First-principles data

DFT (r2SCAN) run on TaWMo in I4mm finished: lattice constant a = 3.193 Å, lattice constant c = 9.646 Å, density = 15.56 g/cm³, mean distance to the nearest neighbour = 2.746 Å, shortest distance between two atoms = 2.726 Å
DFT (r2SCAN) run on NbIrNi4 in F-43m finished: lattice constant a = 6.598 Å
DFT (r2SCAN) run on AgCu5 in Amm2 finished: lattice constant a = 4.240 Å, lattice constant b = 2.618 Å, lattice constant c = 13.52 Å, density = 9.418 g/cm³, mean distance to the nearest neighbour = 2.521 Å, shortest distance between two atoms = 2.469 Å
DFT (r2SCAN) run on FeCoAl2 in P4/mmm, zinc at the cobalt position (ZnCo), 1-in-8 replacement (remark: doubtful) finished: lattice constant a = 4.068 Å, lattice constant c = 2.850 Å, mean distance from the doped site to its 8 nearest neighbours = 2.584 Å, change in volume per atom = 0.190 %
DFT (r2SCAN) run on chalcopyrite CdSnP2 in I-42d finished: lattice constant a = 5.933 Å, lattice constant c = 11.60 Å, density = 4.769 g/cm³, mean distance to the nearest neighbour = 2.536 Å, mean distance from Sn to its 4 nearest neighbours = 2.522 Å; vs lab value: a = 5.9, c = 11.518 Å (chalcopyrite, 298 K), density = 4.85 g/cm³ (chalcopyrite, 298 K, X-ray)
DFT (r2SCAN) run on VNi5In in P4/mmm finished: lattice constant a = 3.516 Å, lattice constant c = 7.329 Å
DFT (PBEsol) run on Cr2GaC MAX phase in P63/mmc, molybdenum at the gallium position (MoGa), 1-in-8 replacement finished: lattice constant a = 2.820 Å, lattice constant c = 12.52 Å, mean distance from the doped site to its 12 nearest neighbours = 2.729 Å, change in volume per atom = 0.234 %
DFT (r2SCAN) run on Li2BeSiTe4 in I-4 finished: lattice constant a = 6.311 Å, lattice constant c = 11.07 Å